Calculated properties

ordered GaAlTe1.5Se1.5 (#1); HSE; mean distance from Se to its 2 nearest neighbours: 2.459 Å
Ge2SbTeSe2 (#6); r2SCAN+rVV10; mean distance from Se to its 2 nearest neighbours: 2.575 Å; mean distance from Te to its 2 nearest neighbours: 2.675 Å
SnPdSe4 (#14); GGA-PBEsol; mean distance from Se to its 2 nearest neighbours: 2.481 Å
Cs4Li4SeS3 (Cm); HSE; mean distance from Se to its 2 nearest neighbours: 2.332 Å; mean distance from S to its 2 nearest neighbours: 2.213 Å